First-principles data

compound	space group	case	theory	result
Pb2SeTe	Cm	-	r2SCAN-L	effective mass of electrons 0.21 m_0
ordered In0.75Ga0.25Se	R3m, no. 160	-1% biaxial strain in the (0001) plane	HSE06+D3	calculated lowest direct bandgap 1.526 eV; strain energy 2.123 meV/atom; average in-plane stress (σ_xx + σ_yy)/2 (tensile > 0) -1.095 GPa
Hf3Zr2TaN6	P3m1, no. 156	-	PBEsol	incompressibility 286 GPa
TaN	P-62m, no. 189	-	rev-vdW-DF2	density of states within about 0.2 eV of the Fermi energy 0.094 states/eV per atom